DFT results

According to LDA (VWN), Zn2SeS in P-4m2 (remark: doubtful: it includes the strain energy of another functional's geometry) has an excess enthalpy over a mechanical mixture of F-43m ZnS and F-43m ZnSe of 9.992 meV atom⁻¹.

According to MS2, cubic Zn4Se3S in #215 (remark: doubtful: it includes the strain energy of another functional's geometry) has an excess enthalpy over a mechanical mixture of F-43m ZnS and F-43m ZnSe of 6.600 meV atom⁻¹.

According to HSEsol, cubic Zn4SeS3 in #215 (remark: doubtful: it includes the strain energy of another functional's geometry) has an excess enthalpy over a mechanical mixture of F-43m ZnS and F-43m ZnSe of 7.247 meV atom⁻¹.